the gas-phase ligand exchange Ru(acac)2(CO)2 + AlCl3 → Ru(acac)Cl(CO)2 + Al(acac)Cl2 (acac: acetylacetonate) was studied in transition-state theory with Eckart tunneling on ωB97M-V//ωB97X-D3(BJ) (ωB97X-V for some structures) (remark: not checked against measurements; in ωB97M-V at 300 °C it's limited by collisions, so only an upper bound; overstated, as the saddle lies below the reactants), where its common logarithm of the limiting high-pressure reaction probability per collision at 100 °C equals 0.0, its common logarithm of the limiting high-pressure reaction probability per collision at 200 °C equals 0.0, its common logarithm of the limiting high-pressure reaction probability per collision at 300 °C equals 0.0 and its common logarithm of the limiting high-pressure reaction probability per collision at 400 °C equals 0.0.
the gas-phase protolysis Ru(CH2CHCH2)2(cod) + CH3OH → Ru(CH2CHCH2)(CH3O)(cod) + CH3CHCH2 (cod: 1,5-cyclooctadiene) was studied in transition-state theory with Eckart tunneling on ωB97M-V//ωB97X-D3(BJ) (remark: this method missed its lab check on rates), where its common logarithm of the limiting high-pressure reaction probability per collision at 100 °C equals -17.4, its common logarithm of the limiting high-pressure reaction probability per collision at 200 °C equals -14.9, its common logarithm of the limiting high-pressure reaction probability per collision at 300 °C equals -13.2 and its common logarithm of the limiting high-pressure reaction probability per collision at 400 °C equals -12.0.
the insertion Nb(CH3)3Cl2(g) + SiCl2(g) → Nb(SiCl2CH3)(CH3)2Cl2(g) was studied in transition-state theory with Eckart tunneling on ωB97M-V//ωB97X-D3(BJ) (remark: this method missed its lab check on rates; a lower saddle may exist; may be far slower at low pressure), where its common logarithm of the limiting high-pressure reaction probability per collision at 100 °C equals -7.1, its common logarithm of the limiting high-pressure reaction probability per collision at 200 °C equals -6.8, its common logarithm of the limiting high-pressure reaction probability per collision at 300 °C equals -6.5 and its common logarithm of the limiting high-pressure reaction probability per collision at 400 °C equals -6.3.
the gas-phase ligand exchange Ir(EtCp)(cod) + AlH3 → IrH(cod) + AlH2(EtCp) (cod: 1,5-cyclooctadiene) was studied in transition-state theory with Eckart tunneling on ωB97M-V//ωB97X-D3(BJ) (remark: not checked against measurements; in ωB97M-V at 300 °C it's limited by the products' separation, so only an upper bound; one step's saddle wasn't found in DFT), where its common logarithm of the limiting high-pressure reaction probability per collision at 100 °C equals -18.9, its common logarithm of the limiting high-pressure reaction probability per collision at 200 °C equals -14.3, its common logarithm of the limiting high-pressure reaction probability per collision at 300 °C equals -11.2 and its common logarithm of the limiting high-pressure reaction probability per collision at 400 °C equals -9.1.
Within transition-state theory with Eckart tunneling on ωB97M-V//ωB97X-D3(BJ), the gas-phase ligand exchange Pt(CH3)3Cp + GeH4 → PtH(CH3)2Cp + GeH3CH3 (remark: not checked against measurements; part of the path wasn't followed, so the barrier may be higher) is found to have a common logarithm of the limiting high-pressure reaction probability per collision at 100 °C of -27.9, a common logarithm of the limiting high-pressure reaction probability per collision at 200 °C of -23.0, a common logarithm of the limiting high-pressure reaction probability per collision at 300 °C of -19.8 and a common logarithm of the limiting high-pressure reaction probability per collision at 400 °C of -17.5.
the vapor-phase conversion of RhH(CO)3 into RhH2Br(CO)3 via HBr oxidative addition was studied in transition-state theory with Eckart tunneling on ωB97M-V//ωB97X-D3(BJ) (remark: this method missed its lab check on rates; may be far slower at low pressure), where its common logarithm of the limiting high-pressure reaction probability per collision at 100 °C equals -6.3, its common logarithm of the limiting high-pressure reaction probability per collision at 200 °C equals -5.8, its common logarithm of the limiting high-pressure reaction probability per collision at 300 °C equals -5.5 and its common logarithm of the limiting high-pressure reaction probability per collision at 400 °C equals -5.3.
Within transition-state theory with Eckart tunneling on ωB97M-V//ωB97X-D3(BJ), the gas-phase silylation V(N(CH3)2)4 + SiH4 → V(N(CH3)2)3(SiH3) + HN(CH3)2 (remark: not checked against measurements) is found to have a common logarithm of the limiting high-pressure reaction probability per collision at 100 °C of -21.9, a common logarithm of the limiting high-pressure reaction probability per collision at 200 °C of -17.9, a common logarithm of the limiting high-pressure reaction probability per collision at 300 °C of -15.2 and a common logarithm of the limiting high-pressure reaction probability per collision at 400 °C of -13.3.
Within transition-state theory with Eckart tunneling on ωB97M-V//ωB97X-D3(BJ), the reaction ScBr3(g) + Si2Cl6(g) → Sc(SiCl3)Br2(g) + SiBrCl3(g) (remark: not checked against measurements) is found to have a common logarithm of the limiting high-pressure reaction probability per collision at 100 °C of -16.5, a common logarithm of the limiting high-pressure reaction probability per collision at 200 °C of -14.4, a common logarithm of the limiting high-pressure reaction probability per collision at 300 °C of -13.0 and a common logarithm of the limiting high-pressure reaction probability per collision at 400 °C of -11.9.
Within transition-state theory with Eckart tunneling on ωB97M-V//ωB97X-D3(BJ), the gas-phase ligand exchange BH2CH3 + SiH4 → BH3 + SiH3CH3 (remark: not checked against measurements) is found to have a common logarithm of the limiting high-pressure reaction probability per collision at 100 °C of -15.2, a common logarithm of the limiting high-pressure reaction probability per collision at 200 °C of -13.0, a common logarithm of the limiting high-pressure reaction probability per collision at 300 °C of -11.5 and a common logarithm of the limiting high-pressure reaction probability per collision at 400 °C of -10.5.
the homogeneous gas reaction in which InHF2 and SiH4 swap ligands to yield InH2F and SiH3F was studied in transition-state theory with Eckart tunneling on ωB97M-V//ωB97X-D3(BJ) (remark: not checked against measurements; overstated, as the saddle lies below the reactants), where its common logarithm of the limiting high-pressure reaction probability per collision at 100 °C equals -4.3, its common logarithm of the limiting high-pressure reaction probability per collision at 200 °C equals -4.2, its common logarithm of the limiting high-pressure reaction probability per collision at 300 °C equals -4.1 and its common logarithm of the limiting high-pressure reaction probability per collision at 400 °C equals -4.0.
Within transition-state theory with Eckart tunneling on ωB97M-V//ωB97X-D3(BJ), the gas-phase formation of GeI4 and HCl from GeClI3 and HI by protonolysis (remark: this method missed its lab check on rates) is found to have a common logarithm of the limiting high-pressure reaction probability per collision at 100 °C of -24.8, a common logarithm of the limiting high-pressure reaction probability per collision at 200 °C of -20.4, a common logarithm of the limiting high-pressure reaction probability per collision at 300 °C of -17.6 and a common logarithm of the limiting high-pressure reaction probability per collision at 400 °C of -15.5.
Within transition-state theory with Eckart tunneling on ωB97M-V//ωB97X-D3(BJ), the gas-phase formation of Rh(CH2CHCH2)2(PH2) and CH3CHCH2 from Rh(CH2CHCH2)3 and PH3 by protonolysis (remark: this method missed its lab check on rates) is found to have a common logarithm of the limiting high-pressure reaction probability per collision at 100 °C of -11.8, a common logarithm of the limiting high-pressure reaction probability per collision at 200 °C of -10.5, a common logarithm of the limiting high-pressure reaction probability per collision at 300 °C of -9.5 and a common logarithm of the limiting high-pressure reaction probability per collision at 400 °C of -8.8.
the gas-phase reaction of RhF6 with (CH3)3CNH2 to form Rh((CH3)3CNH)F5 by proton transfer and HF elimination was studied in transition-state theory with Eckart tunneling on ωB97M-V//ωB97X-D3(BJ) (remark: this method missed its lab check on rates; in ωB97M-V at 300 °C it's limited by collisions, so only an upper bound; overstated, as the saddle lies below the reactants), where its common logarithm of the limiting high-pressure reaction probability per collision at 100 °C equals 0.0, its common logarithm of the limiting high-pressure reaction probability per collision at 200 °C equals 0.0, its common logarithm of the limiting high-pressure reaction probability per collision at 300 °C equals 0.0 and its common logarithm of the limiting high-pressure reaction probability per collision at 400 °C equals 0.0.
Within transition-state theory with Eckart tunneling on ωB97M-V//ωB97X-D3(BJ), the gas-phase protolysis SiHCl2NH2 + NH3 → SiHCl(NH2)2 + HCl (remark: this method missed its lab check on rates) is found to have a common logarithm of the limiting high-pressure reaction probability per collision at 100 °C of -8.1, a common logarithm of the limiting high-pressure reaction probability per collision at 200 °C of -7.5, a common logarithm of the limiting high-pressure reaction probability per collision at 300 °C of -7.1 and a common logarithm of the limiting high-pressure reaction probability per collision at 400 °C of -6.7.
the reaction of gaseous SiH2Br2 with SiH4 to give two molecules of SiH3Br was studied in transition-state theory with Eckart tunneling on ωB97M-V//ωB97X-D3(BJ) (remark: not checked against measurements), where its common logarithm of the limiting high-pressure reaction probability per collision at 100 °C equals -27.7, its common logarithm of the limiting high-pressure reaction probability per collision at 200 °C equals -22.6, its common logarithm of the limiting high-pressure reaction probability per collision at 300 °C equals -19.2 and its common logarithm of the limiting high-pressure reaction probability per collision at 400 °C equals -16.8.
Within transition-state theory with Eckart tunneling on ωB97M-V//ωB97X-D3(BJ), the gas-phase formation of BBrCl2 and HBr from BBr2Cl and HCl by protonolysis (remark: this method missed its lab check on rates) is found to have a common logarithm of the limiting high-pressure reaction probability per collision at 100 °C of -15.7, a common logarithm of the limiting high-pressure reaction probability per collision at 200 °C of -13.2, a common logarithm of the limiting high-pressure reaction probability per collision at 300 °C of -11.5 and a common logarithm of the limiting high-pressure reaction probability per collision at 400 °C of -10.3.
Within transition-state theory with Eckart tunneling on ωB97M-V//ωB97X-D3(BJ), the gas-phase formation of Hf(NH2)2I2 and HI from Hf(NH2)I3 and NH3 by protonolysis (remark: this method missed its lab check on rates) is found to have a common logarithm of the limiting high-pressure reaction probability per collision at 100 °C of -14.2, a common logarithm of the limiting high-pressure reaction probability per collision at 200 °C of -12.3, a common logarithm of the limiting high-pressure reaction probability per collision at 300 °C of -11.0 and a common logarithm of the limiting high-pressure reaction probability per collision at 400 °C of -10.0.
Within transition-state theory with Eckart tunneling on ωB97M-V//ωB97X-D3(BJ), the gas-phase oxidative addition Ru(cod)(CO)2 + CH4 → RuH(CH3)(cod)(CO)2 (cod: 1,5-cyclooctadiene) (remark: this method missed its lab check on rates; may be far slower at low pressure) is found to have a common logarithm of the limiting high-pressure reaction probability per collision at 100 °C of -11.9, a common logarithm of the limiting high-pressure reaction probability per collision at 200 °C of -10.4, a common logarithm of the limiting high-pressure reaction probability per collision at 300 °C of -9.3 and a common logarithm of the limiting high-pressure reaction probability per collision at 400 °C of -8.6.
Within transition-state theory with Eckart tunneling on ωB97M-V//ωB97X-D3(BJ), the gas-phase reaction Hf(N(CH3)2)3Cp + HOSiH2OSiH2OH → Hf(OSiH2OSiH2OH)(N(CH3)2)2Cp + HN(CH3)2 (path: direct proton transfer from the second OH; second reactant: a molecular model of a pair of neighbouring silanols; surface modeled: silica) (remark: not checked against measurements; overstated, as the saddle lies below the reactants) is found to have a common logarithm of the limiting high-pressure reaction probability per collision at 100 °C of -2.2, a common logarithm of the limiting high-pressure reaction probability per collision at 200 °C of -3.6, a common logarithm of the limiting high-pressure reaction probability per collision at 300 °C of -4.6 and a common logarithm of the limiting high-pressure reaction probability per collision at 400 °C of -5.2.
the gas-phase reaction of RuCl4 with HN(CH3)2 to form Ru(N(CH3)2)Cl3 by proton transfer and HCl elimination was studied in transition-state theory with Eckart tunneling on ωB97M-V//ωB97X-D3(BJ) (remark: this method missed its lab check on rates; a ground state's spin is unsure), where its common logarithm of the limiting high-pressure reaction probability per collision at 100 °C equals -6.8, its common logarithm of the limiting high-pressure reaction probability per collision at 200 °C equals -6.4, its common logarithm of the limiting high-pressure reaction probability per collision at 300 °C equals -6.1 and its common logarithm of the limiting high-pressure reaction probability per collision at 400 °C equals -5.8.
Within transition-state theory with Eckart tunneling on ωB97M-V//ωB97X-D3(BJ), the insertion SiH2I2(g) + GeH2(g) → GeH3SiHI2(g) (remark: this method missed its lab check on rates; part of the path wasn't followed, so the barrier may be higher; overstated, as the saddle lies below the reactants; may be far slower at low pressure) is found to have a common logarithm of the limiting high-pressure reaction probability per collision at 100 °C of -1.1, a common logarithm of the limiting high-pressure reaction probability per collision at 200 °C of -1.8, a common logarithm of the limiting high-pressure reaction probability per collision at 300 °C of -2.2 and a common logarithm of the limiting high-pressure reaction probability per collision at 400 °C of -2.4.
Within transition-state theory with Eckart tunneling on ωB97M-V//ωB97X-D3(BJ), the isolated-molecule (gas-phase) reaction Sn(N(CH3)2)4 + CH3OH → Sn(N(CH3)2)3(CH3O) + HN(CH3)2 (remark: this method missed its lab check on rates; overstated, as the saddle lies below the reactants) is found to have a common logarithm of the limiting high-pressure reaction probability per collision at 100 °C of -4.6, a common logarithm of the limiting high-pressure reaction probability per collision at 200 °C of -4.7, a common logarithm of the limiting high-pressure reaction probability per collision at 300 °C of -4.7 and a common logarithm of the limiting high-pressure reaction probability per collision at 400 °C of -4.7.
Within transition-state theory with Eckart tunneling on ωB97M-V//ωB97X-D3(BJ), the gas-phase oxidative addition NbCp(CO)3 + SiH2Cl2 → NbH(SiHCl2)Cp(CO)3 (remark: this method missed its lab check on rates; in ωB97M-V at 300 °C it's limited by collisions, so only an upper bound; overstated, as the saddle lies below the reactants; may be far slower at low pressure) is found to have a common logarithm of the limiting high-pressure reaction probability per collision at 100 °C of 0.0, a common logarithm of the limiting high-pressure reaction probability per collision at 200 °C of 0.0, a common logarithm of the limiting high-pressure reaction probability per collision at 300 °C of 0.0 and a common logarithm of the limiting high-pressure reaction probability per collision at 400 °C of 0.0.
Within transition-state theory with Eckart tunneling on ωB97M-V//ωB97X-D3(BJ), the gas-phase silylation Sb(N(CH3)2)3 + SiH4 → Sb(N(CH3)2)2(SiH3) + HN(CH3)2 (remark: not checked against measurements) is found to have a common logarithm of the limiting high-pressure reaction probability per collision at 100 °C of -20.6, a common logarithm of the limiting high-pressure reaction probability per collision at 200 °C of -17.0, a common logarithm of the limiting high-pressure reaction probability per collision at 300 °C of -14.6 and a common logarithm of the limiting high-pressure reaction probability per collision at 400 °C of -12.9.